Calculated properties

VTa9O25 (space group No. 82) by r2SCAN meta-GGA → largest ωLO among the polar modes 1023 1/cm
WNbLiO6 (space group No. 113) by r2SCAN meta-GGA → largest ωLO among the polar modes 980 1/cm